Task: estimate the r2SCAN+SOC result for LaCuGa (Imm2).
Answer: formation energy -0.51 eV/atom

Task: estimate the DFT-r2SCAN result for CaZn2Si (R-3m).
Answer: formation energy -0.17 eV/atom

Q: What does SCAN give for Hf2OZr2 (P4/mmm, no. 123)?
A: The formation energy is -1.19 eV/atom.

Q: What does DFT-r2SCAN give for Zr2TiPt (P4/mmm)?
A: The formation energy is -0.56 eV/atom.

Task: estimate the PET-OMat-S (machine-learned potential) result for CoP2RuTi (I-4m2, no. 119).
Answer: formation energy -0.68 eV/atom

Q: What does DFT-HSE06 give for AlCuIn4S8 (P-42m, no. 111)?
A: The formation energy is -0.75 eV/atom.

Task: estimate the rVV10 result for BiAsSeTe2 (P2/m).
Answer: formation energy -0.15 eV/atom

Q: What does BEEF-vdW give for AsCZr2 (P6_3/mmc, no. 194)?
A: The formation energy is -1.00 eV/atom.